Simulation summary

| Formula | Case | Theory | Remark | Energy of the +1/0 charge transition level above the valence-band maximum of silicon [eV] |
|---|---|---|---|---|
| near-interface O vacancy in interface model 3 of SiO2 on Si(001) | 5.6 Å into the amorphous SiO2 from interface 1, at a site bonded to 2 Si | HISS | one site in one model; one charge is only metastable; not converged with the cell's size; the same calculation in HSE06 missed its lab check | -1.32 |